C20H44Li2N4 in P-1 / r2SCAN+rVV10 shifted to the HSE06 gap / long-wavelength limit of the optical refractive index n$_∞$: 1.62 / ε$_{inf}$: 2.61 / refractive index n (λ = 589 nm): 1.64 / static electronic birefringence: 0.026 / birefringence Δn at 589 nm: 0.032 / Abbe coefficient: 46
CuSe$_6$F$_2$ in P-1, triclinic / r2SCAN+rVV10 / Cu 3d orbital occupancy per atom: 9.3 / centre of gravity of the occupied Cu 3d states with respect to the top of the valence band: -2.79 eV / Se 4p orbital occupancy per atom: 3.8 / centre of gravity of the occupied Se 4p states with respect to the top of the valence band: -3.17 eV / F 2p orbital occupancy per atom: 5.7 / centre of gravity of the occupied F 2p states with respect to the top of the valence band: -4.12 eV
Na$_2$HgPdF$_8$ in P2/m, monoclinic / HSE06 / calculated min. direct gap: 3.87 eV / calculated E$_g$ (with SOC): 3.68 eV / calculated lowest direct energy gap with spin–orbit effects: 3.82 eV
C16H18ClNO2 in P21 / HSE06 / calculated min. direct gap: 5.25 eV / calculated E$_g$ (with SOC): 5.25 eV
Y2Pt4GaAl3 in P-4m2 / r²SCAN / volume-specific absorption cross-section σ$_{abs}$/V of a small sphere in H₂O (400–700 nm): 24 μm²/μm³ / volume-specific absorption cross-section σ$_{abs}$/V of a small sphere in H₂O (700–1350 nm): 5.1 μm²/μm³
LaPdSbO$_6$ in P-31c, trigonal / HSE06 / calculated energy gap: 3.63 eV
MnNpBr$_6$ in R-3, rhombohedral / r2SCAN+U+rVV10 / density-of-states mass of conduction electrons: 4.0 m0 / effective density of states in the conduction band at 300 K: 2e+20 cm^-3 / separation between the lowest conduction band and the next one of the same spin: 0.05 eV / energy separation to the opposite-spin conduction band minimum: 0.79 eV / effective hole mass: 3.1 m0 / hole density-of-states effective mass: 5.2 m0
KEuO2 in P63/mmc / r²SCAN / VBM offset between the two spin channels: 1.43 eV / opposite-spin CBM relative to the overall CBM: 3.18 eV
Ac$_4$ThP$_5$ in I4/m, tetragonal / r2SCAN+rVV10 / ΔE$_f$: -1.74 eV atom⁻¹
Rb$_3$TiBr$_6$ in P2$_1$/c, monoclinic / r2SCAN+U+rVV10 shifted to the HSE06 gap / refractive index for 589 nm light polarised at an angle of 11° to the a-axis: 1.78 / RI at 589 nm (along b): 1.79 / RI at 589 nm (23° from the c axis): 1.80
RhIrAs$_6$ in C2/m, monoclinic / r²SCAN / Rh 4d orbital occupancy per atom: 8.2 / mean energy of the filled rhodium 4d states measured from the Fermi level: -3.86 eV / Ir 5d orbital occupancy per atom: 7.8 / mean energy of the filled iridium 5d states measured from the Fermi level: -4.03 eV / As 4s orbital occupancy per atom: 1.7 / mean energy of the filled arsenic 4s states measured from the Fermi level: -11.96 eV
Sr$_3$V$_2$O$_6$ in P-1, triclinic / r2SCAN+U / m* of holes at 9° from the c-axis: 3.9 m0 / hole mass along an axis tilted 14° from [110]: 5.3 m0